Simulation summary

vacuum-separated HfO2 (100) slab containing 6 cation planes and constructed from the nonpolar orthorhombic structure (space group Pbcn), hkl for a 4.9 × 5.7 × 5.2 Å cell, ε_biax = +3%, bare by r2SCAN+rVV10 (remark: the same calculation in HSE06 missed its lab check; the k-mesh can miss a band edge) => ionisation energy (from the bulk band edge, mean of both faces) 8.09 eV
substrate-free Hf0.5Zr0.5O2 film 6 cation layers thick, cut parallel to the (100) plane of the antipolar Pbca crystal, Miller indices referred to a 10.0 × 5.2 × 5.1 Å cell, alternating Hf and Zr planes, 1×2 supercell, clean surfaces by r2SCAN+rVV10 (remark: the same calculation in HSE06 missed its lab check; the k-mesh can miss a band edge) => ionisation energy (from the bulk band edge, mean of both faces) 7.84 eV
a free-standing (100) film of 8 cation layers cut from non-polar orthorhombic (Pbcn) ZrO2, indexed on a 5.0 × 5.6 × 5.2 Å cell, bare by HSE06 on r2SCAN+rVV10 geometries (remark: not checked against measurements; the Pbcn crystal isn't quite a minimum; it may have no barrier to the lower form; only metastable; the k-mesh can miss a band edge) => ionisation energy (mean of both faces) 7.99 eV, electron affinity (mean of both faces) 3.07 eV, calculated band gap (counting any surface states) 4.9 eV